Cd2MgSSeTe (Cm, No. 8) by PET-OMAD-S (machine-learned potential) => energy of mixing from MgCd2S2Te and MgCd2Se2Te in the Imm2 structure 0.986 meV/atom